Relaxed structures from a DFT study of Sb on Al's site at the Sb core of the 30° Shockley partial in AlSb (F-43m)

They can include metastable forms and reference structures, such as a clean host or a free molecule. Learned potentials proposed many of the starting structures, and made any amorphous part.

The defect in the dipole's cell (Al287Sb289, charge -1, net moment 1 μB), relaxed in r2SCAN:
576
Lattice="23.3494 -21.4254 1.0394 22.1577 21.4254 -0.9375 0 0 17.4789" pbc="T T T"
Sb 13.608 10.232 -0.417
Al 16.15 11.122 -0.272
Al 31.297 11.145 -0.31
Sb 18.727 6.676 -0.23
Sb 26.315 6.671 -0.18
Al 21.258 7.559 -0.186
Al 28.829 7.558 -0.232
Sb 21.229 10.234 -0.192
Sb 28.793 10.228 -0.228
Al 23.755 11.122 -0.179
Sb 16.179 13.805 -0.237
Al 18.718 14.693 -0.151
Al 26.273 14.692 -0.153
Al 26.392 4 -0.126
Sb 23.754 13.797 -0.131
Sb 18.782 17.37 -0.053
Sb 26.292 17.365 -0.054
Al 21.319 18.28 -0.016
Al 14.108 -3.199 0.25
Al 29.273 -3.118 0.24
Sb 34.465 -3.911 0.41
Al 11.681 -6.861 0.535
Al 34.445 -6.616 0.514
Sb 11.684 -4.235 0.581
Sb 9.132 -7.629 0.675
Al 6.638 -3.14 0.833
Al 37.025 -3.066 0.912
Sb 6.617 -0.456 1.096
Al 4.184 0.486 1.121
Sb 44.868 -0.464 1.193
Al 42.377 0.447 1.247
Sb 4.586 3.143 1.34
Sb 37.192 -0.406 1.374
Al 7.163 4.002 1.415
Sb 7.231 6.685 1.497
Al 37.578 4.082 1.624
Sb 37.621 6.743 1.666
Al 9.79 7.527 1.668
Al 12.342 11.163 1.744
Sb 12.407 3.044 1.787
Sb 35.071 3.262 1.813
Sb 14.9 6.661 1.843
Al 32.589 7.623 1.815
Sb 32.571 10.28 1.849
Al 14.942 3.978 1.92
Sb 30.097 6.68 1.944
Al 17.439 7.555 1.941
Sb 17.425 10.235 1.925
Sb 20.077 3.11 2.039
Al 30.163 4.005 2.004
Sb 22.527 6.668 2.007
Al 25.048 7.554 2.005
Sb 25.011 10.226 2.002
Al 19.959 11.123 1.99
Al 27.53 11.11 1.967
Sb 19.973 13.8 2.037
Sb 27.515 13.777 2.014
Sb 32.746 -0.452 2.114
Sb 27.658 3.108 2.062
Al 22.599 3.995 2.063
Al 22.501 14.694 2.064
Sb 17.708 -0.457 2.184
Sb 25.313 -0.46 2.2
Al 12.702 0.403 2.179
Al 20.222 0.439 2.178
Al 27.821 0.436 2.169
Sb 22.546 17.37 2.164
Al 25.067 18.281 2.154
Sb 20.39 -18.298 2.404
Al 22.909 -17.39 2.37
Sb 22.988 -14.714 2.446
Al 22.995 -6.69 2.435
Sb 22.936 -4.017 2.353
Al 17.873 -3.128 2.364
Al 25.456 -3.13 2.363
Sb 10.319 -0.734 2.388
Al 17.973 -13.804 2.51
Al 25.517 -13.823 2.455
Sb 17.979 -11.134 2.533
Sb 25.547 -11.145 2.477
Al 28.08 -10.261 2.524
Al 20.496 -10.249 2.48
Sb 20.476 -7.576 2.453
Sb 28.075 -7.583 2.488
Al 15.423 -6.71 2.53
Sb 15.375 -4.033 2.455
Sb 30.568 -4.013 2.467
Al 33.093 -3.077 2.525
Al 30.608 -6.691 2.568
Al 35.056 0.723 2.621
Sb 33.167 -11.195 2.668
Al 12.944 -10.3 2.685
Sb 12.933 -7.647 2.725
Sb 35.715 -7.563 2.73
Al 10.401 -3.354 2.755
Al 7.868 -6.765 2.881
Al 38.263 -6.705 2.977
Sb 7.867 -4.11 2.964
Sb 38.321 -4.025 3.073
Al 40.882 -3.145 3.181
Al 8.053 0.445 3.199
Sb 3.009 -0.462 3.3
Al 0.535 0.459 3.336
Sb 41.14 -0.476 3.417
Al 38.646 0.4 3.514
Sb 8.47 3.085 3.596
Sb 38.796 3.102 3.76
Al 11.06 3.902 3.916
Sb 11.067 6.609 3.887
Al 36.369 7.615 3.874
Al 33.871 4.184 4.01
Sb 33.831 6.822 4.007
Al 13.602 7.544 4.005
Sb 13.61 10.241 3.955
Sb 16.258 3.104 4.137
Sb 18.725 6.673 4.14
Al 28.835 7.568 4.134
Sb 28.799 10.238 4.141
Al 16.149 11.131 4.099
Al 31.311 11.14 4.057
Sb 16.172 13.815 4.137
Sb 31.43 3.109 4.175
Al 18.788 3.998 4.204
Al 26.389 3.997 4.239
Sb 26.321 6.671 4.187
Al 21.256 7.559 4.185
Sb 21.231 10.234 4.177
Al 23.757 11.125 4.191
Sb 23.763 13.801 4.237
Al 18.712 14.696 4.225
Al 26.285 14.696 4.215
Al 31.529 0.413 4.323
Sb 23.877 3.107 4.256
Sb 18.766 17.373 4.331
Sb 26.327 17.373 4.305
Sb 13.947 -0.486 4.404
Sb 21.523 -0.454 4.364
Sb 29.032 -0.462 4.395
Al 16.444 0.436 4.364
Al 24.032 0.436 4.364
Al 21.302 18.279 4.364
Al 21.657 -3.125 4.523
Sb 24.147 -18.288 4.552
Al 19.139 -17.4 4.606
Al 26.686 -17.383 4.571
Sb 26.775 -14.706 4.646
Al 21.73 -13.824 4.639
Sb 24.264 -7.582 4.629
Al 19.209 -6.689 4.636
Sb 19.148 -4.017 4.552
Sb 26.736 -4.025 4.57
Al 14.101 -3.154 4.64
Al 29.261 -3.124 4.616
Sb 19.212 -14.72 4.678
Al 29.319 -13.829 4.712
Sb 21.752 -11.147 4.662
Sb 29.359 -11.144 4.722
Al 16.721 -10.252 4.728
Al 24.276 -10.257 4.658
Sb 16.698 -7.583 4.706
Al 26.791 -6.698 4.658
Sb 14.216 -11.157 4.847
Al 31.902 -10.262 4.831
Sb 31.918 -7.565 4.776
Sb 34.482 -3.91 4.774
Al 11.655 -6.749 4.914
Al 34.451 -6.617 4.879
Sb 9.138 -7.623 5.045
Sb 11.631 -4.085 4.967
Al 6.693 -3.157 5.194
Al 35.113 0.722 5.236
Al 37.063 -3.1 5.261
Sb 6.849 -0.475 5.387
Al 4.36 0.459 5.441
Sb 44.795 -0.464 5.605
Sb 37.422 -0.474 5.724
Al 42.304 0.449 5.663
Sb 4.617 3.132 5.699
Al 7.183 3.999 5.777
Sb 7.241 6.684 5.859
Al 37.603 4.086 5.965
Sb 37.628 6.747 6.039
Al 9.793 7.541 6.043
Sb 35.114 3.238 6.139
Al 12.343 11.17 6.114
Sb 12.407 3.049 6.156
Sb 14.903 6.664 6.214
Al 32.583 7.636 6.219
Sb 32.57 10.291 6.236
Al 14.943 3.979 6.289
Al 30.153 4.012 6.34
Sb 30.092 6.687 6.313
Al 17.44 7.558 6.311
Sb 17.429 10.238 6.292
Al 27.537 11.119 6.337
Sb 20.087 3.115 6.404
Sb 27.651 3.109 6.429
Al 22.607 4 6.431
Sb 22.534 6.673 6.374
Al 25.055 7.56 6.371
Sb 25.018 10.232 6.371
Al 19.964 11.124 6.359
Sb 19.983 13.801 6.402
Sb 27.526 13.788 6.386
Al 22.511 14.698 6.431
Sb 17.77 -0.457 6.535
Sb 32.96 -0.392 6.469
Al 20.266 0.445 6.534
Sb 22.567 17.373 6.524
Al 25.093 18.286 6.511
Sb 25.287 -0.463 6.57
Al 12.635 0.396 6.577
Al 27.782 0.437 6.56
Al 22.898 -17.389 6.747
Sb 22.93 -4.019 6.721
Al 17.88 -3.128 6.729
Al 25.449 -3.132 6.732
Sb 20.374 -18.296 6.781
Sb 22.984 -14.712 6.819
Al 25.512 -13.815 6.83
Sb 25.548 -11.138 6.848
Sb 20.473 -7.576 6.824
Al 22.992 -6.691 6.805
Sb 15.384 -4.039 6.816
Sb 30.592 -3.991 6.831
Al 17.979 -13.802 6.877
Sb 17.981 -11.133 6.905
Al 28.083 -10.253 6.896
Al 20.497 -10.248 6.851
Sb 28.084 -7.573 6.858
Al 15.43 -6.709 6.897
Al 30.62 -6.675 6.934
Al 33.123 -3.043 6.882
Sb 33.167 -11.186 7.041
Al 12.943 -10.292 7.042
Sb 12.935 -7.639 7.06
Sb 35.711 -7.557 7.103
Al 10.391 -3.233 7.203
Al 7.88 -6.747 7.253
Al 38.257 -6.699 7.358
Sb 7.883 -4.09 7.356
Sb 38.302 -4.017 7.471
Al 40.861 -3.135 7.564
Sb 10.436 -0.633 7.62
Sb 3.094 -0.455 7.607
Al 8.056 0.449 7.619
Al 0.605 0.457 7.663
Sb 41.041 -0.459 7.842
Al 38.541 0.475 7.974
Sb 8.464 3.098 7.97
Sb 38.78 3.149 8.145
Al 36.364 7.622 8.245
Al 11.061 3.908 8.277
Sb 11.069 6.614 8.258
Sb 13.613 10.248 8.323
Al 33.867 4.064 8.354
Sb 33.855 6.735 8.366
Al 13.604 7.552 8.371
Al 31.302 11.16 8.429
Sb 16.281 3.109 8.499
Sb 31.392 3.137 8.534
Sb 18.737 6.684 8.508
Al 28.833 7.566 8.507
Sb 21.237 10.241 8.547
Sb 28.799 10.238 8.511
Al 16.155 11.131 8.466
Sb 16.183 13.812 8.502
Al 31.608 0.474 8.611
Sb 23.885 3.111 8.626
Al 18.804 4.009 8.569
Al 26.396 4.004 8.611
Sb 26.32 6.677 8.558
Al 21.265 7.567 8.553
Al 23.763 11.131 8.561
Sb 23.767 13.806 8.608
Al 18.722 14.698 8.588
Al 26.288 14.703 8.585
Sb 14.069 -0.481 8.706
Sb 21.545 -0.456 8.728
Sb 29.101 -0.45 8.731
Al 16.538 0.442 8.714
Al 24.04 0.439 8.74
Sb 18.788 17.373 8.687
Sb 26.323 17.378 8.678
Al 21.326 18.282 8.724
Sb 24.164 -18.289 8.913
Al 26.703 -17.388 8.928
Sb 19.146 -4.019 8.923
Sb 26.744 -4.014 8.936
Al 21.658 -3.126 8.893
Al 19.139 -17.392 8.986
Sb 26.781 -14.711 9.008
Al 21.73 -13.82 9.012
Sb 21.756 -11.143 9.033
Al 24.279 -10.252 9.03
Sb 24.268 -7.576 8.998
Al 19.204 -6.691 9.007
Al 26.796 -6.69 9.026
Al 14.118 -3.151 9
Al 29.273 -3.118 8.978
Sb 19.211 -14.714 9.052
Al 29.325 -13.834 9.077
Sb 29.36 -11.148 9.091
Al 16.713 -10.256 9.099
Sb 16.692 -7.588 9.078
Sb 31.913 -7.562 9.148
Sb 34.464 -3.91 9.149
Sb 14.195 -11.135 9.227
Al 31.899 -10.258 9.201
Al 11.688 -6.806 9.277
Al 34.445 -6.615 9.253
Sb 11.681 -4.176 9.31
Sb 9.146 -7.612 9.415
Al 6.677 -3.125 9.566
Al 37.023 -3.066 9.652
Sb 6.77 -0.442 9.785
Al 4.301 0.468 9.829
Sb 44.877 -0.463 9.943
Al 42.384 0.448 9.993
Sb 37.186 -0.406 10.115
Sb 4.609 3.138 10.073
Al 7.179 4.003 10.145
Sb 7.239 6.687 10.233
Al 37.577 4.082 10.365
Sb 37.622 6.743 10.409
Al 9.791 7.545 10.408
Sb 12.446 3.072 10.509
Al 12.345 11.17 10.484
Sb 35.07 3.262 10.554
Al 14.972 4.004 10.643
Sb 14.919 6.684 10.578
Al 32.591 7.634 10.555
Sb 32.573 10.295 10.59
Al 30.164 4.011 10.743
Sb 22.54 6.681 10.745
Sb 30.1 6.688 10.684
Al 17.454 7.572 10.678
Al 25.059 7.567 10.744
Sb 17.435 10.249 10.664
Sb 25.024 10.24 10.742
Al 19.969 11.134 10.729
Al 27.542 11.13 10.706
Sb 20.1 3.121 10.771
Sb 27.66 3.112 10.801
Al 22.616 4.009 10.799
Sb 19.983 13.81 10.775
Sb 27.534 13.799 10.753
Al 22.512 14.703 10.802
Sb 17.839 -0.455 10.892
Sb 25.314 -0.456 10.936
Sb 32.741 -0.452 10.854
Al 12.805 0.428 10.855
Al 27.822 0.439 10.908
Al 20.316 0.452 10.902
Sb 22.565 17.378 10.9
Al 25.092 18.288 10.886
Sb 10.41 -0.621 10.968
Sb 20.393 -18.297 11.145
Al 22.913 -17.391 11.111
Sb 22.937 -4.013 11.09
Al 17.886 -3.126 11.105
Al 25.457 -3.126 11.101
Sb 22.99 -14.714 11.186
Al 25.518 -13.823 11.196
Sb 25.547 -11.145 11.218
Al 20.497 -10.247 11.22
Sb 20.477 -7.575 11.192
Sb 28.074 -7.581 11.228
Al 22.995 -6.687 11.174
Sb 15.386 -4.039 11.185
Sb 30.566 -4.012 11.207
Al 17.974 -13.803 11.251
Sb 17.981 -11.133 11.274
Al 28.08 -10.259 11.264
Al 15.428 -6.706 11.268
Al 30.607 -6.69 11.308
Al 33.091 -3.076 11.265
Sb 33.167 -11.181 11.411
Al 12.935 -10.253 11.436
Al 35.051 0.723 11.361
Sb 12.917 -7.586 11.488
Sb 35.716 -7.557 11.47
Al 10.413 -3.201 11.472
Al 7.888 -6.73 11.618
Al 38.265 -6.702 11.716
Sb 7.905 -4.073 11.705
Sb 38.322 -4.023 11.812
Al 40.885 -3.145 11.919
Al 8.196 0.441 11.934
Sb 3.088 -0.455 12.016
Al 0.593 0.455 12.064
Sb 41.138 -0.476 12.156
Al 38.644 0.398 12.253
Sb 8.479 3.097 12.334
Sb 38.798 3.099 12.498
Al 11.059 3.917 12.607
Sb 11.076 6.622 12.625
Al 36.367 7.622 12.61
Al 33.869 4.186 12.749
Sb 33.831 6.825 12.745
Al 13.612 7.552 12.738
Sb 13.614 10.248 12.694
Al 16.154 11.136 12.838
Al 31.322 11.169 12.797
Sb 14.223 -0.474 12.937
Sb 16.304 3.133 12.858
Sb 31.428 3.111 12.915
Al 18.826 4.024 12.938
Sb 18.743 6.694 12.877
Sb 26.329 6.681 12.927
Al 21.271 7.573 12.923
Al 28.842 7.583 12.874
Sb 21.239 10.246 12.916
Sb 28.81 10.256 12.88
Al 23.765 11.134 12.93
Sb 16.175 13.82 12.876
Sb 23.884 3.114 12.997
Al 26.395 4.005 12.979
Sb 23.771 13.809 12.976
Al 18.716 14.699 12.963
Al 26.293 14.705 12.954
Sb 26.336 17.381 13.047
Sb 29.026 -0.46 13.138
Sb 21.55 -0.449 13.117
Al 24.052 0.442 13.112
Al 31.524 0.414 13.064
Al 16.645 0.486 13.057
Sb 18.772 17.375 13.068
Al 21.31 18.281 13.097
Sb 24.16 -18.29 13.288
Al 19.141 -17.4 13.346
Al 26.7 -17.39 13.302
Sb 19.16 -4.018 13.291
Sb 26.735 -4.022 13.31
Al 21.668 -3.121 13.264
Sb 19.214 -14.72 13.418
Sb 26.781 -14.711 13.383
Al 21.732 -13.823 13.378
Al 29.322 -13.828 13.447
Sb 21.753 -11.145 13.402
Al 24.277 -10.255 13.398
Sb 16.702 -7.581 13.445
Sb 24.263 -7.58 13.368
Al 19.213 -6.69 13.376
Al 26.791 -6.696 13.398
Al 14.124 -3.12 13.357
Al 29.26 -3.122 13.357
Sb 29.36 -11.143 13.461
Al 16.723 -10.249 13.469
Sb 31.918 -7.561 13.517
Sb 34.482 -3.909 13.514
Sb 14.215 -11.147 13.58
Al 31.902 -10.258 13.574
Al 34.451 -6.616 13.62
Al 11.647 -6.621 13.675
Sb 9.154 -7.586 13.786
Sb 11.597 -3.915 13.75
Al 6.703 -3.148 13.928
Al 37.063 -3.1 14
Al 35.11 0.722 13.975
Sb 6.928 -0.472 14.123
Al 4.419 0.452 14.184
Sb 44.815 -0.462 14.322
Al 42.318 0.448 14.392
Sb 4.624 3.13 14.437
Sb 37.419 -0.474 14.463
Al 7.181 4.009 14.508
Sb 7.243 6.69 14.597
Al 37.603 4.084 14.7
Sb 37.63 6.745 14.77
Al 9.795 7.537 14.783
Sb 12.431 3.11 14.878
Sb 35.114 3.238 14.877
Sb 14.904 6.66 14.95
Al 12.344 11.168 14.855
Al 15 3.975 15.021
Al 17.444 7.558 15.048
Al 32.584 7.639 14.957
Sb 17.428 10.237 15.032
Sb 32.57 10.296 14.972
Sb 12.439 0.226 15.102
Sb 20.094 3.118 15.147
Al 30.153 4.014 15.08
Sb 22.536 6.676 15.115
Sb 30.093 6.69 15.052
Al 25.057 7.561 15.112
Sb 25.018 10.233 15.111
Al 19.964 11.124 15.098
Al 27.536 11.12 15.077
Sb 19.981 13.8 15.142
Sb 27.52 13.788 15.128
Sb 32.958 -0.393 15.208
Sb 27.65 3.111 15.171
Al 22.613 4.003 15.173
Al 22.509 14.698 15.169
Al 25.087 18.287 15.25
Sb 17.8 -0.458 15.287
Sb 25.283 -0.461 15.327
Al 20.291 0.45 15.291
Al 27.78 0.438 15.308
Sb 22.563 17.373 15.263
Sb 20.379 -18.297 15.518
Al 22.904 -17.391 15.481
Al 22.993 -6.689 15.546
Sb 15.39 -4.03 15.539
Sb 22.932 -4.017 15.465
Al 17.893 -3.131 15.467
Al 25.451 -3.13 15.475
Sb 22.986 -14.714 15.556
Al 17.979 -13.801 15.616
Al 25.515 -13.817 15.565
Sb 17.982 -11.132 15.644
Sb 25.549 -11.139 15.586
Al 28.083 -10.253 15.635
Al 20.498 -10.247 15.591
Sb 20.475 -7.575 15.566
Sb 28.084 -7.573 15.597
Al 15.433 -6.704 15.633
Sb 30.592 -3.991 15.571
Al 33.122 -3.042 15.622
Al 30.62 -6.674 15.676
Sb 33.169 -11.189 15.782
Al 12.94 -10.279 15.768
Sb 12.931 -7.619 15.779
Sb 35.712 -7.559 15.844
Al 7.873 -6.748 15.993
Al 38.258 -6.7 16.098
Sb 7.856 -4.093 16.105
Al 10.335 -3.163 16.072
Sb 38.303 -4.018 16.209
Al 40.862 -3.135 16.3
Sb 3.091 -0.454 16.329
Al 0.602 0.456 16.39
Al 7.931 0.432 16.461
Sb 41.046 -0.458 16.57
Al 38.544 0.475 16.708
Sb 8.422 3.082 16.711
Sb 38.781 3.15 16.881
Sb 10.266 -0.626 17.009
Al 11.026 3.855 17.032
Sb 11.063 6.577 16.992
Al 36.367 7.615 16.975
Al 33.868 4.062 17.092
Sb 33.855 6.733 17.102
Al 13.595 7.532 17.111
Sb 16.27 3.104 17.251
Sb 31.393 3.136 17.273
Al 18.8 4.001 17.312
Al 16.494 0.439 17.419
Al 31.609 0.474 17.352
Sb 23.879 3.107 17.371
Sb 13.996 -0.503 17.48
Sb 21.519 -0.455 17.503
Sb 29.103 -0.451 17.473
Al 24.022 0.437 17.497
Al 21.657 -3.127 17.637
Sb 24.162 -18.29 17.651
Al 19.14 -17.393 17.722
Al 26.7 -17.387 17.663
Sb 26.78 -14.71 17.745
Al 21.731 -13.821 17.749
Sb 24.269 -7.578 17.738
Al 19.204 -6.691 17.748
Sb 19.146 -4.018 17.667
Sb 26.745 -4.016 17.678
Sb 19.212 -14.715 17.79
Al 29.324 -13.834 17.816
Sb 21.756 -11.144 17.772
Sb 29.36 -11.149 17.83
Al 16.713 -10.254 17.837
Al 24.28 -10.253 17.768
Sb 16.691 -7.583 17.817
Al 26.797 -6.691 17.766
Sb 14.199 -11.144 17.945
Al 31.9 -10.261 17.941
Sb 31.914 -7.564 17.887
